First-principles data

[DFT-r2SCAN] Mg2HgZnTeSe3 [Pmm2]: orientationally averaged electronic relative permittivity ε_r,∞ = 6.263, n_avg (long-wavelength limit, mean over directions) = 2.503
[DFT-PBEsol] BaSrAu2Si4P6 [Pm] (remark: doubtful): orientationally averaged electronic relative permittivity ε_r,∞ = 11.84, n_avg (long-wavelength limit, mean over directions) = 3.441
[DFT-PBEsol] CsAgSi2 [P42/mmc] (remark: doubtful): orientationally averaged electronic relative permittivity ε_r,∞ = 6.240, n_avg (long-wavelength limit, mean over directions) = 2.498
[DFT-r2SCAN] CsK3Au2Bi2 [Pm] (remark: doubtful): orientationally averaged electronic relative permittivity ε_r,∞ = 7.692, n_avg (long-wavelength limit, mean over directions) = 2.773
[DFT-PBEsol] RbNaZn2P2 [P4mm] (remark: doubtful: two programs disagree under PBEsol): orientationally averaged electronic relative permittivity ε_r,∞ = 9.110, n_avg (long-wavelength limit, mean over directions) = 3.018
[r²SCAN+D4] InAlPAs [P3m1]: orientationally averaged electronic relative permittivity ε_r,∞ = 8.885, n_avg (long-wavelength limit, mean over directions) = 2.981
[DFT-PBEsol] NaLi2TlI4 [Cmmm]: orientationally averaged electronic relative permittivity ε_r,∞ = 4.469, n_avg (long-wavelength limit, mean over directions) = 2.114
[DFT-r2SCAN] RbCdSbBr6 [P312]: orientationally averaged electronic relative permittivity ε_r,∞ = 3.428, n_avg (long-wavelength limit, mean over directions) = 1.851, birefringence (n_e − n_o) = -0.209
[r²SCAN+D3(BJ)-ATM] LuInNb2O8 [Cm]: orientationally averaged electronic relative permittivity ε_r,∞ = 4.124, n_avg (long-wavelength limit, mean over directions) = 2.031
[r²SCAN+D3(BJ)] MgCu2SiSe4 [Pmn21], +6.75% shear strain between [010] and [100] (remark: doubtful): orientationally averaged electronic relative permittivity ε_r,∞ = 7.098, n_avg (long-wavelength limit, mean over directions) = 2.664
[DFT-PBEsol] InGa3AlN5 [R3m] (remark: doubtful): orientationally averaged electronic relative permittivity ε_r,∞ = 6.419, lattice thermal conductivity at room temperature, averaged over x, y and z = 65.64 W m⁻¹ K⁻¹, κ_L (⊥ c, 300 K) = 82.46 W m⁻¹ K⁻¹, κ_L,c(300 K) = 31.98 W m⁻¹ K⁻¹, Tr(κ_L)/3 at room temperature with zero isotopic mass variance = 70.77 W m⁻¹ K⁻¹, n_avg (long-wavelength limit, mean over directions) = 2.534
[DFT-PBEsol] BaIn2Te3Se [C2]: orientationally averaged electronic relative permittivity ε_r,∞ = 8.844, n_avg (long-wavelength limit, mean over directions) = 2.974
[SOGGA] ScAgS2 [P3m1]: orientationally averaged electronic relative permittivity ε_r,∞ = 8.629, n_avg (long-wavelength limit, mean over directions) = 2.938, birefringence (n_e − n_o) = 0.103
[EV93] CdIn2SiO6 [R-3]: orientationally averaged electronic relative permittivity ε_r,∞ = 4.322, n_avg (long-wavelength limit, mean over directions) = 2.079
[HLE16] Mg3Se2Te [Imm2]: orientationally averaged electronic relative permittivity ε_r,∞ = 3.921, n_avg (long-wavelength limit, mean over directions) = 1.980
[r²SCAN+D3(BJ)] CdScAsS [R3m]: orientationally averaged electronic relative permittivity ε_r,∞ = 6.735, n_avg (long-wavelength limit, mean over directions) = 2.595
[DFT-r2SCAN] PInO3 [Cmc21]: orientationally averaged electronic relative permittivity ε_r,∞ = 3.848, n_avg (long-wavelength limit, mean over directions) = 1.962
[DFT-PBEsol] Rb2TeO2F4 [C2/m]: orientationally averaged electronic relative permittivity ε_r,∞ = 2.440, n_avg (long-wavelength limit, mean over directions) = 1.562
[DFT-PBEsol] RbMg4Sb3 [P4/mmm], at 2 GPa (remark: doubtful): orientationally averaged electronic relative permittivity ε_r,∞ = 9.840, n_avg (long-wavelength limit, mean over directions) = 3.137
[DFT-PBEsol] NaSr2AcTe2Se2 [P2/m] (remark: doubtful): orientationally averaged electronic relative permittivity ε_r,∞ = 6.126, n_avg (long-wavelength limit, mean over directions) = 2.475
[DFT-PBEsol] Cd2Zn2SeS3 [C2] (remark: doubtful): orientationally averaged electronic relative permittivity ε_r,∞ = 6.624, n_avg (long-wavelength limit, mean over directions) = 2.574
[DFT-PBEsol] Rb2PbCl6 [Fm-3m] (remark: doubtful): orientationally averaged electronic relative permittivity ε_r,∞ = 3.355, n_avg (long-wavelength limit, mean over directions) = 1.832
[DFT (LDA)] CdZrF6 [Fm-3m], at 16 GPa: orientationally averaged electronic relative permittivity ε_r,∞ = 2.204, n_avg (long-wavelength limit, mean over directions) = 1.485, birefringence (n_e − n_o) = 0.000
[DFT-r2SCAN] ordered Ba0.8Ca0.2O [I4/m]: orientationally averaged electronic relative permittivity ε_r,∞ = 3.874, n_avg (long-wavelength limit, mean over directions) = 1.968, birefringence (n_e − n_o) = 0.003
[DFT-r2SCAN] Cs4H4TeSSe2 [Cm]: orientationally averaged electronic relative permittivity ε_r,∞ = 2.868, n_avg (long-wavelength limit, mean over directions) = 1.694
[DFT-r2SCAN] Y2ScInN4 [Cmmm], -2.4% biaxial strain in the (001) plane (remark: doubtful): orientationally averaged electronic relative permittivity ε_r,∞ = 8.494, n_avg (long-wavelength limit, mean over directions) = 2.914
[DFT-r2SCAN] CuZn2AlTe4 [I-42m]: orientationally averaged electronic relative permittivity ε_r,∞ = 8.228, n_avg (long-wavelength limit, mean over directions) = 2.868
[DFT-r2SCAN] Zn2SeSF2 [P1]: orientationally averaged electronic relative permittivity ε_r,∞ = 3.519, n_avg (long-wavelength limit, mean over directions) = 1.876
[DFT-PBEsol] ZnGaAlS2O2 [C2]: orientationally averaged electronic relative permittivity ε_r,∞ = 4.749, n_avg (long-wavelength limit, mean over directions) = 2.179
[DFT-PBEsol] KCdSbBrCl5 [P1]: orientationally averaged electronic relative permittivity ε_r,∞ = 3.389, n_avg (long-wavelength limit, mean over directions) = 1.841
[r²SCAN+D4] Ba4Tl3InP4 [Cm] (remark: doubtful): orientationally averaged electronic relative permittivity ε_r,∞ = 11.14, n_avg (long-wavelength limit, mean over directions) = 3.338
[DFT-r2SCAN] Sc2SiGeO7 [Cm]: orientationally averaged electronic relative permittivity ε_r,∞ = 3.448, n_avg (long-wavelength limit, mean over directions) = 1.857